First-principles data

Calculations on the (100) Hg$_{2}$In surface in I4/mmm (9.2 Å slab) with DFT (PBEsol) yield a work function of 4.2 eV.
With r2SCAN+D3(BJ)-ATM, we obtain for the (110) β-thorium tetrachloride surface (17.9 Å slab) an electron affinity of 4.4 eV.